Simulation summary

Compound	Symmetry	System	Method	Result
MgMo3S4 (magnesium molybdenum sulfide)	P-1	-	DFT-r2SCAN	E_form -0.98 eV/atom
Sc2TaC2 (scandium tantalum carbide)	P-3m1	spin-orbit: if heavy	the Boltzmann equation for a metal (r2SCAN, scaled by Ziman's formula, with PBEsol's spin-orbit correction)	electron-phonon resistivity at 77 K in the Ziman approximation 1.67 micro-ohm cm
Pt3Ag2	R-3m	-	r2SCAN+rVV10	intraband plasma frequency for a-axis polarisation 7.76 eV; b-axis plasma frequency 7.76 eV; intraband plasma frequency for c-axis polarisation 4.73 eV; highest Drude plasma frequency along any direction 7.76 eV
Pd3Se4 (palladium selenide)	Fd-3m	-	DFT-r2SCAN	bulk modulus K 96 GPa